Simulation summary

In (space group Pm-3n) by r2SCAN+rVV10 => net magnetic moment μ 0.00 μB/atom
hexagonal AlCo3Sc2 (space group P63/mmc) by r2SCAN => net magnetic moment μ 0.61 μB/atom
cubic Ni6SiO8 (space group Fm-3m) by r2SCAN+U => net magnetic moment μ 0.00 μB/atom
monoclinic InZn4Li7Si4S16 (space group P2) by r2SCAN => net magnetic moment μ 0.00 μB/atom